Heusler InNi2Sc, grain-boundary-free, perfectly rough surfaces (p = 0), orientationally averaged by r2SCAN + spin-orbit coupling + a Boltzmann size-effect model (remark: not checked against measurements; its bulk resistivity comes from a calculation that missed its lab check) => thin-film resistivity at 295 K (5 nm thick) 24.6 μΩ cm, thin-film resistivity at 295 K (10 nm thick) 19.6 μΩ cm, thin-film resistivity at 295 K (20 nm thick) 17.1 μΩ cm, thin-film resistivity at 295 K (50 nm thick) 15.7 μΩ cm
second transition state in the aqueous cleavage of the Si-O bond of SiF3-OSi(CH3)3 (a cluster model of a silylated oxide or low-k film) by OH⁻, 3 further explicit waters, etchant at 1 mol/L, associative path; at this point: Si-O forms by ωB97M-V/SMD//B3LYP-D4 => Si-O Wiberg bond order (bond to the leaving group) 0.61, intrinsic atomic orbital charge on the central Si 1.97 e, intrinsic atomic orbital charge on the leaving O -1.00 e, Si-O Wiberg bond order (forming bond) 0.08
hydroxylated α-cristobalite SiO2(101) (single silanols, 4.9 OH/nm²), Cl atom (in Cl2MoO; bonded to Mo; accepting an H bond from O) of the adsorbed product of the step O-MoOCl3* + H → O-MoOCl2* + HCl (earlier: MoOCl4 binds at O-H and loses Cl as HCl), θ = 0.61 nm⁻² by r2SCAN+rVV10 (remark: the product may have lower forms) => bond length Cl-Mo 2.32 Å, hydrogen-bond length from H to its acceptor (accepted from O) 2.41 Å, height above the adsorbate-free surface's top heavy atom 1.3 Å
ruthenium cluster (n = 4) on a bare TiC(100) substrate, most stable 3D or vertical isomer by r2SCAN+rVV10 (remark: its magnetic state differs between methods) => shortest Ru-Ru distance within the cluster 2.32 Å, shortest distance to a surface C atom 1.92 Å, net Bader charge on the cluster 0.01 e, net Hirshfeld spin moment on the cluster 5.8 μB, adhesion energy against the free cluster frozen in this shape (positive if bound) 8.65 eV
Ru (P63/mmc), interstitial oxygen atom at an I₂-type stacking fault on (0001) by r²SCAN => Bader charge of O (on the lowest site in the fault) -0.99 e, distance from O to its nearest atom (on the lowest site in the fault) 1.914 Å, Bader charge of O (far from the fault) -0.98 e, distance from O to its nearest atom (far from the fault) 1.875 Å, relaxation volume (far from the fault) 11.2 Å³
gaseous MoCp, name: (cyclopentadienyl)molybdenum by ωB97M-V//ωB97X-D3(BJ) => vertical ionization energy 6.14 eV, adiabatic ionization energy 5.75 eV
GaCl3 adsorbed on Si(100)-(2×1), with one Cl on each dimer atom, coverage 0.85 per nm², intact by r2SCAN+rVV10 (remark: not checked against measurements; counts from the monomer, though the vapour can be largely dimers) => adsorption energy (negative if bound) -0.41 eV
loss of one F atom from adsorbed CH3F to the surface, forming CH3* and F*, on Al-terminated Al3Ti(110) by optB88-vdW//rev-vdW-DF2 (remark: not checked against measurements) => reaction energy (each species adsorbed separately) -1.94 eV
the aqueous cleavage of the In-P bond of InCl2(H2O)-PH2 (a cluster model of InP) by HF, 3 further explicit waters, etchant at 1 mol/L, a path on which the metal first binds the new group by r2SCAN-D4/SMD//B3LYP-D4 (remark: this method missed its lab check; includes the metal's uptake of water; the metal may hold too few waters) => Gibbs energy of the product complex relative to the separated reactants (25 °C) 6.4 kJ/mol
amorphous form of InGaZnO4, Zn atom (bonded to 5 O; to 4 O without the defect; 3.03 Å from the defect) at interstitial H (charge -1; as H on metal; nearest metals Ga at 1.8 Å, In at 1.9 Å, Ga at 2.7 Å, Zn at 3.0 Å and In at 3.1 Å) by r²SCAN (remark: such values missed their lab check; a learned potential made the glass; usually not the lowest form at this charge) => quadrupole coupling C_Q of ⁶⁷Zn -29.9 MHz, field-gradient asymmetry η 0.27
beta-Si3N4 (P63/m), C on Si's site next to O on N's site, charge 0, spin 1/2, on the N site with 3 Si at a mean 1.73 Å, about Cs symmetry, nucleus: Si with 4 N at 1.72 to 1.77 Å, 2.79 Å from the atom with the most spin, mean of 2 alike by PBEsol on HSE06 geometries (remark: the isotropic part lacks core polarization) => isotropic ²⁹Si hyperfine coupling a -4.88 MHz, axial ²⁹Si hyperfine coupling b (A∥ = a + 2b) -1.42 MHz
VSi2 (10-12) (P6222), outer planes as cut: VSi/Si/Si2/Si at depths of 0.0/0.4/0.8/1.3 Å by RPBE//rev-vdW-DF2 (remark: not checked against measurements) => surface energy (at mid-range chemical potentials) 2.27 J/m²
SiCl4* on Si-terminated NiSi2(111) by detailed balance with unit sticking on r2SCAN+rVV10//rev-vdW-DF2 (remark: the same calculation in rev-vdW-DF2 missed its lab check on binding energies) => log10 of the desorption rate constant in s⁻¹ (200 °C) 11.8, log10 of the desorption rate constant in s⁻¹ (300 °C) 12.4, log10 of the desorption rate constant in s⁻¹ (400 °C) 12.8
unimolecular decomposition of MoSCl(g) to MoS(g) and Cl(g) by CCSD(T)//ωB97X-D3(BJ) (remark: not checked against measurements; some of this molecule's thresholds have a large triples correction) => bond dissociation energy at 0 K 4.49 eV
SiC (P63mc), Te_Si at the (0001) double Shockley stacking fault (2SSF) of type (6,2), 4H polytype, Zhdanov stacking sequence running towards the silicon face, in the 0 charge state by r2SCAN (VASP) (remark: the charge may not stay on the guest) => Bader charge of Te (on the site nearest the fault plane) 1.5 e, shortest Te-C distance (on the site nearest the fault plane) 2.052 Å, displacement of Te off its site (on the site nearest the fault plane) 0.01 Å, Bader charge of Te (far from the fault) 1.1 e, shortest Te-C distance (far from the fault) 2.095 Å, displacement of Te off its site (far from the fault) 0.36 Å
transition state of the gas-phase reaction Ru(tmm)(CO)2 + C6H5OH → RuH(OC6H5)(tmm)(CO)2, singlet path; second reactant: a molecular model of a phenolic hydroxyl; surface modeled: an oxidised carbon mask, or a resist; tmm: trimethylenemethane by ωB97X-D3(BJ) => H-O distance (breaking bond) 1.64 Å, H-O Mayer bond order (breaking bond) 0.17, Ru-H distance (forming bond) 1.58 Å, Ru-H Mayer bond order (forming bond) 0.61, Ru-O distance (forming bond) 2.13 Å, Ru-O Mayer bond order (forming bond) 0.50